formula & system & method & remark & Ga 1s XPS binding energy shift (initial-state approximation) referenced to the mean of all Ga sites in the defect-free film [eV] & initial-state contribution to the Ga 1s binding energy shift, referenced to the same atom with no defect present [eV] \\
\hline
melt-quenched amorphous InGaZnO4 (quench rate 270 K/ps) & Ga atom (bonded to 4 O; 2.75 Å from the defect) at interstitial H (charge -1; as H on metal; nearest metals Zn at 1.7 Å, In at 1.9 Å, Zn at 2.6 Å, Ga at 2.8 Å and Ga at 3.0 Å) & DFT (r2SCAN) & not checked against measurements; a learned potential made the glass; usually not the lowest form at this charge; without the cell's charged background, about 0.2 eV higher per unit of positive charge; with the core hole its sign may differ & -0.14 & -0.15 \\
amorphous Ga2O3 & Ga atom (bonded to 6 O; 3.99 Å from the defect) at an O vacancy (charge 0; the missing O was bonded to 3 Ga; nearest metals Ga at 1.2 Å, Ga at 1.9 Å, Ga at 2.5 Å, Ga at 3.3 Å and Ga at 3.4 Å) & DFT (r2SCAN) & not checked against measurements; a learned potential made the glass; includes a lasting rearrangement of the glass; with the core hole its sign may differ & -0.30 & 0.21 \\
amorphous oxide of In and Ga in the atomic ratio 1:2 & Ga atom (bonded to 4 O; to 5 O without the defect; 2.03 Å from the defect) at an O vacancy holding one H (charge +1; as H on metal; the missing O was bonded to 1 In and 2 Ga; nearest metals Ga at 1.9 Å, Ga at 2.0 Å, In at 2.3 Å, In at 3.3 Å and Ga at 3.5 Å) & DFT (r2SCAN) & not checked against measurements; a learned potential made the glass; without the cell's charged background, about 0.2 eV higher per unit of positive charge; with the core hole its sign may differ & 0.62 & 0.51 \\
amorphous In-Ga-Zn oxide (In:Ga:Zn = 1:2:1) & Ga atom (bonded to 4 O; 3.85 Å from the defect) at an O vacancy holding two H (charge +2; as one H on metal and a hydroxyl; the missing O was bonded to 2 In, 1 Ga and 1 Zn; nearest metals Zn at 2.0 Å, Ga at 2.1 Å, In at 2.5 Å, In at 2.9 Å and Ga at 3.2 Å) & DFT (r2SCAN) & not checked against measurements; a learned potential made the glass; without the cell's charged background, about 0.2 eV higher per unit of positive charge; with the core hole its sign may differ & -0.13 & -0.12 \\
amorphous oxide of Ga and Zn in the atomic ratio 1:2 & Ga atom (neighbours O at 1.86, 1.99, 1.99 and 2.17 Å; H at 1.63 Å; nearest metal Zn at 2.91 Å; 1.63 Å from the defect) at interstitial H (charge -1; as H on metal; nearest metals Ga at 1.6 Å, Zn at 1.8 Å, Zn at 2.8 Å, Ga at 2.9 Å and Ga at 2.9 Å) & DFT (r2SCAN) & not checked against measurements; a learned potential made the glass; usually not the lowest form at this charge; without the cell's charged background, about 0.2 eV higher per unit of positive charge; with the core hole its sign may differ & 0.22 & -0.01 \\
a-In–Ga–Zn–O with cation ratio In:Ga:Zn = 1:3:6 & Ga atom (bonded to 4 O; 2.49 Å from the defect) at an O vacancy (charge +2; the missing O was bonded to 1 Ga and 3 Zn; nearest metals Zn at 2.1 Å, Zn at 2.4 Å, Ga at 2.5 Å, Ga at 2.9 Å and Zn at 3.2 Å) & DFT (r2SCAN) & not checked against measurements; a learned potential made the glass; the structure isn't a minimum in HSE06; includes a lasting rearrangement of the glass; without the cell's charged background, about 0.2 eV higher per unit of positive charge; with the core hole its sign may differ & -0.15 & -0.10 \\
amorphous In-Ga-Zn oxide (In:Ga:Zn = 1:4:1) & Ga atom (bonded to 4 O; 2.27 Å from the defect) at interstitial H (charge +1; as a hydroxyl; nearest metals Ga at 2.3 Å, Zn at 2.5 Å, Ga at 2.5 Å, Ga at 2.5 Å and Zn at 2.8 Å) & DFT (r2SCAN) & not checked against measurements; a learned potential made the glass; without the cell's charged background, about 0.2 eV higher per unit of positive charge; with the core hole its sign may differ & 0.21 & 0.26 \\
a-In–Ga–Zn–O with cation ratio In:Ga:Zn = 3:2:1 & Ga atom (bonded to 5 O; 3.95 Å from the defect) at an O vacancy holding one H (charge -1; as H on metal; the missing O was bonded to 2 In and 1 Zn; nearest metals In at 2.0 Å, Zn at 2.3 Å, In at 2.5 Å, Ga at 2.8 Å and Ga at 3.4 Å) & DFT (r2SCAN) & not checked against measurements; a learned potential made the glass; it may ionize in a larger cell; metals trap two of the electrons, and in HSE06 such forms are almost never as stable as charge +1; without the cell's charged background, about 0.2 eV higher per unit of positive charge; with the core hole its sign may differ & 0.49 & 0.18 \\
amorphous In-Ga-Zn oxide (In:Ga:Zn = 1:3:2) & Ga atom (with a share of the trapped electrons; neighbours O at 1.83, 1.86 and 1.92 Å; nearest metal Ga at 2.40 Å; 1.61 Å from the defect) at an O vacancy holding one H (charge -1; as H on metal; the missing O was bonded to 3 Ga; nearest metals Ga at 1.6 Å, Ga at 1.8 Å, Ga at 2.1 Å, Ga at 3.4 Å and Ga at 3.6 Å) & DFT (r2SCAN) & not checked against measurements; a learned potential made the glass; metals trap two of the electrons, and in HSE06 such forms are almost never as stable as charge +1; without the cell's charged background, about 0.2 eV higher per unit of positive charge; with the core hole its sign may differ & -0.58 & -0.19 \\
amorphous In-Ga-Zn oxide (In:Ga:Zn = 4:2:3) & Ga atom (bonded to 4 O; 3.70 Å from the defect) at an O vacancy (charge +2; the missing O was bonded to 1 Ga and 2 Zn; nearest metals Zn at 2.0 Å, Ga at 2.1 Å, Zn at 2.3 Å, In at 3.5 Å and Ga at 3.6 Å) & DFT (r2SCAN) & not checked against measurements; a learned potential made the glass; without the cell's charged background, about 0.2 eV higher per unit of positive charge; with the core hole its sign may differ & -0.16 & 0.11 \\
amorphous In-Ga oxide (In:Ga = 1:1) & Ga atom (bonded to 4 O; 3.34 Å from the defect) at interstitial H (charge -1; as a hydroxyl; nearest metals Ga at 2.6 Å, In at 2.6 Å, In at 2.6 Å, In at 2.7 Å and In at 3.2 Å) & DFT (r2SCAN) & not checked against measurements; a learned potential made the glass; it may ionize in a larger cell; metals trap two of the electrons, and in HSE06 such forms are almost never as stable as charge +1; without the cell's charged background, about 0.2 eV higher per unit of positive charge; with the core hole its sign may differ & -0.13 & -0.04 \\